{"compound": "monoclinic Li3SmTb2Te6", "space_group": "#12", "method": "r²SCAN+rVV10 shifted to the HSE06 gap", "RI (long-wavelength limit)": 2.79, "optical permittivity ε_opt": 7.77, "n at 589 nm": 3.21, "birefringence Δn at long wavelengths": 0.132, "birefringence at a wavelength of 589 nm": 0.264, "direct optical absorption onset E_onset at 1 μm⁻¹ [eV]": 2.73}
{"compound": "orthorhombic F8Mg2SrZn", "space_group": "#65", "method": "r²SCAN shifted to the HSE06 gap", "RI (long-wavelength limit)": 1.42, "optical permittivity ε_opt": 2.00, "n at 589 nm": 1.42, "birefringence Δn at long wavelengths": 0.015, "birefringence at a wavelength of 589 nm": 0.015, "Abbe value": 110}
{"compound": "monoclinic ErLi2Se4Y", "space_group": "#10", "method": "r²SCAN shifted to the HSE06 gap", "RI (long-wavelength limit)": 2.46, "optical permittivity ε_opt": 6.04, "n at 589 nm": 2.62, "birefringence Δn at long wavelengths": 0.103, "birefringence at a wavelength of 589 nm": 0.142, "direct optical absorption onset E_onset at 1 μm⁻¹ [eV]": 3.55}
{"compound": "CaHg(CO3)2", "space_group": "R-3", "method": "r²SCAN shifted to the HSE06 gap", "RI (long-wavelength limit)": 1.77, "optical permittivity ε_opt": 3.14, "n at 589 nm": 1.80, "birefringence Δn at long wavelengths": 0.206, "birefringence at a wavelength of 589 nm": 0.223, "Abbe value": 35}
{"compound": "vacancy-ordered double perovskite Cl6K2Ti", "space_group": "#225", "method": "r²SCAN+rVV10 shifted to the HSE06 gap", "RI (long-wavelength limit)": 1.90, "optical permittivity ε_opt": 3.60, "n at 589 nm": 1.99, "Abbe value": 13, "direct optical absorption onset E_onset at 1 μm⁻¹ [eV]": 3.51, "calculated absorption onset relative to the band gap [eV]": 0.13}
{"compound": "tetragonal Cl4FeRb2", "space_group": "#139", "method": "r²SCAN+U+rVV10 shifted to the HSE06 gap", "RI (long-wavelength limit)": 1.69, "optical permittivity ε_opt": 2.86, "n at 589 nm": 1.72, "birefringence Δn at long wavelengths": 0.007, "birefringence at a wavelength of 589 nm": 0.007, "Abbe value": 37}
{"compound": "LiAt·H2O", "space_group": "Pmma", "method": "r²SCAN shifted to the HSE06 gap with spin–orbit coupling", "RI (long-wavelength limit)": 1.97, "optical permittivity ε_opt": 3.90, "n at 589 nm": 2.06, "birefringence Δn at long wavelengths": 0.083, "birefringence at a wavelength of 589 nm": 0.092, "Abbe value": 15}
{"compound": "orthorhombic MgO3RbSc", "space_group": "#63", "method": "r²SCAN shifted to the HSE06 gap", "RI (long-wavelength limit)": 1.79, "optical permittivity ε_opt": 3.22, "n at 589 nm": 1.82, "birefringence Δn at long wavelengths": 0.059, "birefringence at a wavelength of 589 nm": 0.062, "Abbe value": 44}
{"compound": "24R-ZnS", "space_group": "R3m", "expt.": "ZnS (phase not stated): refractive index = 2.356 (Ag-activated), electronic permittivity = 5.14 (298 K); ZnS (wurtzite, P63mc): size of the birefringence = 0.02", "method": "r²SCAN shifted to the HSE06 gap", "RI (long-wavelength limit)": 2.28, "optical permittivity ε_opt": 5.21, "n at 589 nm": 2.37, "birefringence Δn at long wavelengths": 0.005, "birefringence at a wavelength of 589 nm": 0.005, "Abbe value": 20}
{"compound": "monoclinic AcCa2KSe4", "space_group": "#10", "method": "r²SCAN+rVV10 shifted to the HSE06 gap", "RI (long-wavelength limit)": 2.26, "optical permittivity ε_opt": 5.09, "n at 589 nm": 2.39, "birefringence Δn at long wavelengths": 0.059, "birefringence at a wavelength of 589 nm": 0.074, "direct optical absorption onset E_onset at 1 μm⁻¹ [eV]": 3.24}
{"compound": "tetragonal Cr8Fe3MgO16", "space_group": "#115", "method": "r²SCAN+U shifted to the HSE06 gap", "RI (long-wavelength limit)": 2.15, "optical permittivity ε_opt": 4.61, "n at 589 nm": 2.23, "birefringence Δn at long wavelengths": 0.046, "birefringence at a wavelength of 589 nm": 0.076, "direct optical absorption onset E_onset at 1 μm⁻¹ [eV]": 2.83}
{"compound": "ScI3", "space_group": "R-3", "method": "r²SCAN+rVV10 shifted to the HSE06 gap", "RI (long-wavelength limit)": 2.24, "optical permittivity ε_opt": 5.02, "n at 589 nm": 2.40, "birefringence Δn at long wavelengths": 0.055, "birefringence at a wavelength of 589 nm": 0.082, "Abbe value": 9.2}
{"compound": "Ni3TiSb2(PO4)6", "space_group": "R3", "method": "r²SCAN+U shifted to the HSE06 gap", "RI (long-wavelength limit)": 1.85, "optical permittivity ε_opt": 3.41, "n at 589 nm": 1.91, "birefringence Δn at long wavelengths": 0.087, "birefringence at a wavelength of 589 nm": 0.093, "direct optical absorption onset E_onset at 1 μm⁻¹ [eV]": 2.68}
{"compound": "orthorhombic AsH2K", "space_group": "#59", "method": "r²SCAN shifted to the HSE06 gap", "RI (long-wavelength limit)": 1.86, "optical permittivity ε_opt": 3.44, "n at 589 nm": 1.97, "birefringence Δn at long wavelengths": 0.104, "birefringence at a wavelength of 589 nm": 0.210, "direct optical absorption onset E_onset at 1 μm⁻¹ [eV]": 2.56}
{"compound": "orthorhombic B2FrO6Ta", "space_group": "#31", "method": "r²SCAN shifted to the HSE06 gap", "RI (long-wavelength limit)": 1.78, "optical permittivity ε_opt": 3.18, "n at 589 nm": 1.81, "birefringence Δn at long wavelengths": 0.026, "birefringence at a wavelength of 589 nm": 0.034, "Abbe value": 39}
{"compound": "rhombohedral MnPSe3", "space_group": "#148", "method": "r²SCAN+rVV10 shifted to the HSE06 gap", "RI (long-wavelength limit)": 2.71, "optical permittivity ε_opt": 7.33, "n at 589 nm": 2.97, "birefringence Δn at long wavelengths": 0.423, "birefringence at a wavelength of 589 nm": 0.561, "direct optical absorption onset E_onset at 1 μm⁻¹ [eV]": 2.46}
{"compound": "orthorhombic Ag2SeSnTe2", "space_group": "#36", "method": "r²SCAN+rVV10 shifted to the HSE06 gap", "RI (long-wavelength limit)": 3.39, "optical permittivity ε_opt": 11.5, "n at 589 nm": 3.23, "birefringence Δn at long wavelengths": 0.174, "birefringence at a wavelength of 589 nm": 0.612, "direct optical absorption onset E_onset at 1 μm⁻¹ [eV]": 0.60}
{"compound": "tetragonal Nb2PtRuSn2", "space_group": "#122", "method": "r²SCAN shifted to the HSE06 gap", "RI (long-wavelength limit)": 4.40, "optical permittivity ε_opt": 19.4, "n at 589 nm": 6.63, "birefringence Δn at long wavelengths": 0.007, "birefringence at a wavelength of 589 nm": 0.268, "direct optical absorption onset E_onset at 1 μm⁻¹ [eV]": 1.61}
{"compound": "monoclinic Co2K6O7", "space_group": "#14", "method": "r²SCAN+U shifted to the HSE06 gap", "RI (long-wavelength limit)": 1.80, "optical permittivity ε_opt": 3.25, "n at 589 nm": 1.89, "birefringence Δn at long wavelengths": 0.030, "birefringence at a wavelength of 589 nm": 0.035, "Abbe value": 10}
{"compound": "rhombohedral CsNdS2", "space_group": "#166", "method": "r²SCAN+rVV10 shifted to the HSE06 gap", "RI (long-wavelength limit)": 2.18, "optical permittivity ε_opt": 4.73, "n at 589 nm": 2.28, "birefringence Δn at long wavelengths": 0.075, "birefringence at a wavelength of 589 nm": 0.095, "Abbe value": 14}
{"compound": "BaMnFeF7", "space_group": "P21/c", "method": "r²SCAN+U shifted to the HSE06 gap", "RI (long-wavelength limit)": 1.60, "optical permittivity ε_opt": 2.55, "n at 589 nm": 1.64, "birefringence Δn at long wavelengths": 0.018, "birefringence at a wavelength of 589 nm": 0.026, "Abbe value": 11}
{"compound": "monoclinic F6NiSn", "space_group": "#12", "method": "r²SCAN+U shifted to the HSE06 gap", "RI (long-wavelength limit)": 1.47, "optical permittivity ε_opt": 2.16, "n at 589 nm": 1.48, "birefringence Δn at long wavelengths": 0.001, "birefringence at a wavelength of 589 nm": 0.002, "Abbe value": 64}
{"compound": "orthorhombic C8H24Cl4N2Pb", "space_group": "#36", "method": "r²SCAN shifted to the HSE06 gap with spin–orbit coupling", "RI (long-wavelength limit)": 1.71, "optical permittivity ε_opt": 2.91, "n at 589 nm": 1.75, "birefringence Δn at long wavelengths": 0.039, "birefringence at a wavelength of 589 nm": 0.056, "Abbe value": 17}
{"compound": "C8H24FeN2Se10Sn4", "space_group": "I-4", "method": "r²SCAN+rVV10 shifted to the HSE06 gap", "RI (long-wavelength limit)": 2.16, "optical permittivity ε_opt": 4.66, "n at 589 nm": 2.50, "birefringence Δn at long wavelengths": 0.035, "birefringence at a wavelength of 589 nm": 0.102, "direct optical absorption onset E_onset at 1 μm⁻¹ [eV]": 2.06}